Computed values

AcNa2Se4Y (P2/m, No. 10), point defect Cd_Na (site 1 of 2), 1 out of 8
functional: rSCAN
remark: doubtful: it includes the strain energy of another functional's geometry
ΔE_sub: 2.68 eV